Calculated properties

DFT (PBEsol) predicts that LuN (I4/mmm) (under -0.8% of biaxial strain in the (001) plane) has a D(E) averaged from about 0.4 eV below to about 0.4 eV above EF of 0.032 states/eV per atom.
LAK gives Li2Ag3Au3 (P-6m2) a D(E) averaged from about 0.4 eV below to about 0.4 eV above EF of 0.268 states/eV per atom.
r2SCAN meta-GGA predicts that Fe substituting for Ru in RuPd2NiGe2 (P-4m2) (1 in 4) has a D(E) averaged from about 0.4 eV below to about 0.4 eV above EF of 0.575 states/eV per atom, a spin polarization ratio near the Fermi energy of -24.54 %, a cell spin magnetic moment of 3.564 μ_B and a maximum site-projected spin moment of 2.620 μ_B.
DFT-LDA gives TiCoSi (Pnma) a D(E) averaged from about 0.4 eV below to about 0.4 eV above EF of 0.744 states/eV per atom.
TPSS gives TiTaAl4 (Amm2) a D(E) averaged from about 0.4 eV below to about 0.4 eV above EF of 0.426 states/eV per atom.
r2SCAN+rVV10 gives a substitutional Ag impurity at the Pt site (Ag_Pt) in PtHg2GaPb2 (R-3m) (1 in 4) a D(E) averaged from about 0.4 eV below to about 0.4 eV above EF of 0.357 states/eV per atom.
r2SCAN meta-GGA predicts that S substituting for N in Ta2NbN3 (P-6) (1 in 18) has a D(E) averaged from about 0.4 eV below to about 0.4 eV above EF of 0.165 states/eV per atom.
r2SCAN+rVV10 gives HfZrCrN3 (P3m1) a D(E) averaged from about 0.4 eV below to about 0.4 eV above EF of 0.264 states/eV per atom and a maximum site-projected spin moment of 2.122 μ_B.
DFT-LDA predicts that MoReS2Se2 (P1) has a D(E) averaged from about 0.4 eV below to about 0.4 eV above EF of 0.403 states/eV per atom.
DFT (PBEsol) gives Ti3CN2 (Cmmm) a D(E) averaged from about 0.4 eV below to about 0.4 eV above EF of 0.340 states/eV per atom.
WC predicts that a substitutional O impurity at the N site (O_N) in Cu3NF3 (Pm-3m) (1 in 4) (remark: doubtful: the average over energy may be far from the value at the Fermi level itself, and can even change the other way) has a D(E) averaged from about 0.4 eV below to about 0.4 eV above EF of 0.593 states/eV per atom.
BLYP gives LaTiGe2 (Cmcm) a D(E) averaged from about 0.4 eV below to about 0.4 eV above EF of 0.686 states/eV per atom.
MS2 gives InAl5As6 (P-3m1) a D(E) averaged from about 0.4 eV below to about 0.4 eV above EF of 0.226 states/eV per atom.
DFT (PBEsol) predicts that neutral Ni on the Si site (Ni_Si) in nickel disilicide (I4/mcm) (under +0.8% of biaxial strain in the (001) plane, 24-atom cell) has a D(E) averaged from about 0.4 eV below to about 0.4 eV above EF of 0.332 states/eV per atom.
DFT (PBE) predicts that a substitutional C impurity at the N site (C_N) in HfTiBN (R3m) (14.3% C) has a D(E) averaged from about 0.4 eV below to about 0.4 eV above EF of 0.257 states/eV per atom.
DFT (PBE) gives L10 AgPd a D(E) averaged from about 0.4 eV below to about 0.4 eV above EF of 0.535 states/eV per atom, a Drude plasma energy ħω_p averaged over directions of 6.920 eV, a basal-plane Drude plasma energy ħω_p of 7.135 eV, a Drude ħω_p (c-axis component) of 6.469 eV, a ⟨ρλ⟩ (orientational average) of 9.139 10⁻¹⁶ Ω m² and a basal-plane ρλ of 8.220 10⁻¹⁶ Ω m².
DFT (PBE) gives tantalum metal (Im-3m) a D(E) averaged from about 0.4 eV below to about 0.4 eV above EF of 1.312 states/eV per atom.
r2SCAN meta-GGA predicts that Ni6TlAlN2 (P4/mmm) has a D(E) averaged from about 0.4 eV below to about 0.4 eV above EF of 0.477 states/eV per atom.
RPBE gives Ge3ZnO4 (Cmmm) a D(E) averaged from about 0.4 eV below to about 0.4 eV above EF of 0.064 states/eV per atom.
DFT (PBE) gives As substituting for Si (site 1 of 7) in SnSi7 (P3m1) (1 in 28) a D(E) averaged from about 0.4 eV below to about 0.4 eV above EF of 0.145 states/eV per atom.
BLYP gives Re18SeN5 (R3) (far pair) a D(E) averaged from about 0.4 eV below to about 0.4 eV above EF of 0.439 states/eV per atom.
r2SCAN meta-GGA predicts that TiVRuC (P-3m1) has a D(E) averaged from about 0.4 eV below to about 0.4 eV above EF of 0.664 states/eV per atom.
LAK predicts that a neutral Mo-site vacancy (V_Mo) (site 2 of 2) in molybdenum monophosphide (P63/mmc) (32-atom cell) has a D(E) averaged from about 0.4 eV below to about 0.4 eV above EF of 0.387 states/eV per atom.
r2SCAN meta-GGA predicts that a substitutional Mo impurity at the Hf site (Mo_Hf) in HfTi2N3 (I4/mmm) (1 in 5) has a D(E) averaged from about 0.4 eV below to about 0.4 eV above EF of 0.381 states/eV per atom.
DFT (PBEsol) gives a substitutional Ga impurity at the Cd site (Ga_Cd) in Pt3Cd (Pm-3m) (1 in 8) a D(E) averaged from about 0.4 eV below to about 0.4 eV above EF of 0.796 states/eV per atom.
DFT-LDA gives neutral Si on the Nb site (Si_Nb) in NbSiC2 (P63mc) (32-atom cell) a D(E) averaged from about 0.4 eV below to about 0.4 eV above EF of 0.369 states/eV per atom.
r2SCAN+rVV10 gives neutral Nb on the Mo site (Nb_Mo) in NbMoSe4 (P-6m2) (24-atom cell) (remark: doubtful) a D(E) averaged from about 0.4 eV below to about 0.4 eV above EF of 0.507 states/eV per atom.
optB88-vdW predicts that Cd substituting for Ga (4-fold site) in SrGa4 (I4/mmm) (2.78% Cd) has a D(E) averaged from about 0.4 eV below to about 0.4 eV above EF of 0.262 states/eV per atom.
DFT-LDA predicts that a substitutional In impurity at the Mo site (In_Mo) (site 4 of 4) in Mo4Se3Te5 (Pm) (12.5% In) has a D(E) averaged from about 0.4 eV below to about 0.4 eV above EF of 0.400 states/eV per atom.
DFT (PBE) gives a substitutional Nb impurity at the Mo site (Nb_Mo) in ZrMoS4 (P-6m2) (25% Nb) a D(E) averaged from about 0.4 eV below to about 0.4 eV above EF of 0.267 states/eV per atom.
DFT (PBE) gives Ta4VC5 (R-3m) a D(E) averaged from about 0.4 eV below to about 0.4 eV above EF of 0.361 states/eV per atom.
rSCAN gives neutral interstitial O (O_i) in TaNbN (P31m) (27-atom cell) a D(E) averaged from about 0.4 eV below to about 0.4 eV above EF of 0.389 states/eV per atom.